DFT results

Crystal & Space group & Method & Remark & Calculated smallest valence-to-conduction band gap at the same k-point [eV] \\
\hline
Bi2Sb2Se3Te3 & Cm & PBE+D3(BJ) & doubtful: the gap is so narrow that the bands may be crossed or inverted & 0.142 \\